First-principles data

Crystal; Symmetry; Theory; Mean atomic volume [Å³ per atom]
La2RuSi; #160; DFT (r2SCAN); 29.9